Calculated properties

bare Ta(110), ordered monolayer of the carboxylic acid C12H24O2 (R-COOH → RCOO* + ½ H2, R = undecyl), 3.72 molecules per nm², 2 per cell by optB88-vdW on rev-vdW-DF2 geometries (remark: not checked against measurements; a carboxylate has bent over, and binds through its carbon too) → average reaction energy per adsorbate (uncoated surface and gas as reference, negative = favourable) -4.72 eV
wurtzite-structure CdS (P6₃mc) with an I concentration of 1.2×10²¹ cm⁻³, i.e. 6.25% of the S replaced, without spin-orbit coupling, r2SCAN+rVV10 cell size and shape kept as before doping, periodically spaced neutral dopants by TASK on r2SCAN geometries (remark: not checked against measurements) → Fermi level position above the CBM 1.176 eV
diamond cubic elemental silicon (space group Fd-3m), substitutional arsenic next to substitutional sulfur (As_Si–S_Si), charge 0, spin 1/2, about Cs symmetry, nucleus: Si with 1 S at 2.28 Å and 3 Si at 2.33 to 2.36 Å, 3.95 Å from the atom with the most spin by DD-PBE0 on HSE06 geometries (remark: the cell is far too small for this state) → ∫(ρ↑ − ρ↓) dV over the atom's Voronoi cell 0.075 electrons
α-cristobalite SiO2(101) with 4.9 NH2 per nm², gain peak (mostly the antisymmetric N-H stretch of NH2 bonded to Si) in the infrared difference spectrum (after less before, reacting groups only, field normal to the surface, 20 cm-1 line width) of the step N-H* + HfCl4 → N-HfCl3* + HCl, 1.6 nm² cell by r2SCAN+rVV10 (remark: not checked against measurements; one of several forms of this termination; the product may have lower forms) → IR intensity gain per cell, expressed as a single line of equal peak height 3.1 km/mol
the reaction Ni(acac)* + H* → Ni* + Hacac* on Al-terminated Ni2Al3(10-11), Hacac: acetylacetone (enol), acac: acetylacetonate by RPBE//rev-vdW-DF2 (remark: the barrier may be far too high, as the path may not begin at the reactant's lowest pose; only an estimate, as no saddle converged) → activation barrier from reactants adsorbed at infinite separation 2.09 eV
pristine (0001) facet of Re, ordered monolayer of the carboxylic acid C13H26O2 (R-COOH → RCOO* + ½ H2, R = dodecyl), Γ = 4.36 molecules nm⁻², 2/cell by rev-vdW-DF2 (remark: not checked against measurements) → average reaction energy per adsorbate (uncoated surface and gas as reference, negative = favourable) -2.38 eV, area-normalised energy of reaction between the uncoated substrate and the vapour (negative when exothermic) -10.4 eV/nm², WF of the uncoated surface 5.29 eV
aqueous cleavage of the Ge-O bond of Ge(GeH3)3-OGeH3 (a cluster model of germanium's native oxide) by F⁻, 3 additional explicit water molecules, 1 M etchant, associative mechanism by ωB97M-V/SMD//B3LYP-D4 (remark: this method missed its lab check; the change with temperature is unreliable; rough, as its top isn't a saddle) → free energy of activation ΔG_act (80 °C, max. rise from reactants or any prior minimum) 96.0 kJ/mol, common logarithm of the transition-state theory (TST) rate per bond per second in 1 molar etchant at 80 °C -1.3
monoclinic gallium sesquioxide, substitutional vanadium on the gallium site, minimum-energy configuration at every charge state by DFT-r2SCAN (remark: not checked against measurements) → V_rel (q = +1, E_F = VBM) -0.7 Å3, relaxation volume (charge state +1, electron reservoir at the CBM) 6.5 Å3
interstitial O near the interface of amorphous SiO2 on amorphous InGaZnO4, 4.7 Å into the amorphous InGaZnO4 from interface 1, bonded to 1 Ga + 1 In + 1 O at charge +2, bonded to 2 Ga + 2 In at charge -2 by DFT-HSE06 (remark: one site in one model; a metastable level; the glass itself may hold the carrier; the defect moves or rebonds away from this site; its depth differs with its charge; this method missed its lab check) → thermodynamic transition level ε(+1/0) relative to the valence band maximum of amorphous InGaZnO4 0.86 eV, E_CBM(a-InGaZnO4) − ε(+1/0) 1.76 eV, thermodynamic transition level ε(+1/0) relative to the valence band maximum of amorphous SiO2 1.22 eV, E_CBM(a-SiO2) − ε(+1/0) 6.26 eV
wurtzite aluminium nitride, substitutional yttrium on the aluminum site next to the hydrogen interstitial (Y_Al–H_i), charge +1, atom: Y with 5 N at 2.15 to 2.88 Å, part of the defect by DFT-r2SCAN → ground-state partial charge on yttrium from Bader analysis 1.98 e
elementary step ZrCl4(ads) + AlH2(ads) → AlH2Cl(ads) + ZrCl3(ads) on Al-terminated D0_23 ZrAl3(110) by rev-vdW-DF2 (remark: this method puts whole depositions too far uphill) → reaction energy with each species adsorbed separately 0.33 eV
V_C near the interface of SiO2 on polar 4H-SiC surfaces (interface model 3), SiO2/4H-SiC(000-1) (C face) interface 2, site in the 4H-SiC 5.8 Å from the interface, 4 Si neighbours by DFT-HSE06 (remark: one site in one model; this method missed its lab check; includes rebonding) → ΔQ (0/-2) 5.0 amu^½ Å